Computed values

The nitrogen–vacancy complex (N(O)–V(O)) in magnesium oxide (charge +1, atom: O with 6 Mg at 2.07 to 2.19 Å, 2.9 Å from the defect) was studied in r2SCAN ΔSCF (remark: such values missed their lab check), where its core-level O 1s binding-energy shift (relative to the perfect crystal) equals 0.54 eV, its initial-state part of the O 1s shift (relative to the perfect crystal) equals 0.69 eV and its final-state (screening) part of the O 1s shift (relative to the perfect crystal) equals -0.15 eV.
Within CCSD(T)//ωB97X-D3(BJ), the gas-phase dissociative electron attachment e⁻ + PhCHO → Ph + HCO⁻ (parent molecule: benzaldehyde) (remark: not checked against measurements) is found to have a thermochemical threshold energy at 0 K of 3.91 eV.
A surface F atom (bonded to Hf, and to Mo of the adsorbate; 0.6 Å below the adsorbate-free surface's top heavy atom) beside intact adsorbed MoO2Cl2 on fluorinated monoclinic HfO2(-111) surface (18.3 F/nm²) (coverage 0.76 per nm²) was studied in PBEsol ΔSCF on r2SCAN+rVV10 geometries (remark: its lab check passed, but had no case like this; the surface is metastable, as it has a lower form; a bond of the surface opens), where its core-level F 1s binding energy (from the vacuum level of the adsorbate-free surface, calibrated to one measured line) equals 691.70 eV.
Within B2GP-PLYP-D3(BJ)//ωB97X-D3(BJ), the gas-phase dissociative electron attachment e⁻ + TiH2F2 → TiHF2 + H⁻ (remark: not checked against measurements) is found to have a thermochemical threshold energy at 0 K of 1.81 eV.